r²SCAN+U+rVV10 run on stoiberite (Cu5V2O10) finished: shear modulus = 34 GPa, Young's modulus = 89 GPa
DFT-r2SCAN run on Ca3Mn3N5 (P-1, #2) finished: shear modulus = 48 GPa, Young's modulus = 124 GPa
DFT-r2SCAN run on zincblende zinc sulfide finished: shear modulus = 36 GPa, Young's modulus = 93 GPa [experimental value: shear modulus = 33 GPa (cubic, polycrystal, 293 K, isotropic average from single-crystal data), Young's modulus = 75 GPa (zincblende)]
DFT-r2SCAN run on BaLu2Te4 (Pnma, #62) finished: shear modulus = 25 GPa, Young's modulus = 62.2 GPa